First-principles data

When HfIr3Zr2 in Immm is calculated with r2SCAN meta-GGA, the elastic stiffness constant C44 is 95.3 GPa, the elastic stiffness constant C55 is 55.0 GPa and the elastic stiffness constant C66 is 109 GPa.
We ran r2SCAN meta-GGA on NbPdV in P-1 and found that its elastic stiffness constant C45 is 23.8 GPa, its elastic stiffness constant C46 is 0.5 GPa and its elastic stiffness constant C56 is -2.3 GPa.
When fergusonite LuO4Ta in C2/c is calculated with r2SCAN meta-GGA, the elastic stiffness constant C11 is 306 GPa, the elastic stiffness constant C12 is 95.5 GPa, the elastic stiffness constant C13 is 166 GPa, the elastic stiffness constant C22 is 260 GPa, the elastic stiffness constant C23 is 98.8 GPa and the elastic stiffness constant C33 is 307 GPa.
When Ag4Si2Sr in Cmmm is calculated with r2SCAN meta-GGA, the elastic stiffness constant C11 is 131 GPa, the elastic stiffness constant C12 is 71.4 GPa, the elastic stiffness constant C13 is 35.7 GPa, the elastic stiffness constant C22 is 119 GPa, the elastic stiffness constant C23 is 73.4 GPa and the elastic stiffness constant C33 is 131 GPa.